[optB88-vdW] diamond-cubic germanium (Fd-3m): calculated HOMO-LUMO energy gap ΔE_HL = 0.000 eV
[DFT (PBE)] Al2Ru (I4/mmm), neutral Al vacancy defect, simulation box of 27 atoms: calculated HOMO-LUMO energy gap ΔE_HL = 0.000 eV